{"compound": "perovskite BaZrS3", "space_group": "No. 62", "system": "+3% biaxial strain in the (010) plane, other dimensions held", "method": "GGA-PBEsol", "average in-plane stress (tensile positive) [GPa]": 4.687}
{"compound": "Mo3ReS5Se3", "space_group": "No. 156", "system": "-0.8% biaxial strain in the (0001) plane", "method": "PBE+D3(BJ)", "average in-plane stress (tensile positive) [GPa]": -1.525}
{"compound": "LuRuB", "space_group": "No. 189", "system": "+2% biaxial strain in the (0001) plane, other dimensions held", "method": "GGA-PBEsol", "average in-plane stress (tensile positive) [GPa]": 7.572}
{"compound": "ordered Si0.5Ge0.5", "space_group": "No. 8", "system": "-2% biaxial strain in the (010) plane", "method": "GGA-PBEsol", "average in-plane stress (tensile positive) [GPa]": -3.812}
{"compound": "Mn3CuZn4", "space_group": "No. 229", "system": "-2% biaxial strain in the (111) plane", "method": "GGA-PBE", "remark": "doubtful", "average in-plane stress (tensile positive) [GPa]": -5.739}
{"compound": "TaNO", "space_group": "C2/m", "system": "+1.6% biaxial strain in the (001) plane", "method": "r2SCAN meta-GGA", "average in-plane stress (tensile positive) [GPa]": 7.622}
{"compound": "RbCdSb", "space_group": "No. 129", "system": "+2.4% biaxial strain in the (001) plane", "method": "r2SCAN meta-GGA", "average in-plane stress (tensile positive) [GPa]": 1.011}
{"compound": "ordered Hf0.5Ti0.5O2", "space_group": "No. 125", "system": "-2.4% biaxial strain in the (001) plane", "method": "GGA-PBEsol", "average in-plane stress (tensile positive) [GPa]": -12.04}
{"compound": "beta-Sn3N4", "system": "-3% biaxial strain in the (0001) plane, other dimensions held", "method": "r2SCAN meta-GGA", "average in-plane stress (tensile positive) [GPa]": -9.088}
{"compound": "ordered Sr0.5Ba0.5TiO3", "space_group": "No. 123", "system": "+2% biaxial strain in the (001) plane", "method": "GGA-PBEsol", "average in-plane stress (tensile positive) [GPa]": 6.724}
{"compound": "SnF2Br2", "space_group": "Cmmm", "system": "+2.4% biaxial strain in the (010) plane, other dimensions held", "method": "r²SCAN+D3(BJ)", "average in-plane stress (tensile positive) [GPa]": 2.633}
{"compound": "ordered Cs0.5Rb0.5SnBr3", "space_group": "No. 123", "system": "+1% biaxial strain in the (100) plane", "method": "GGA-PBE", "average in-plane stress (tensile positive) [GPa]": 0.454}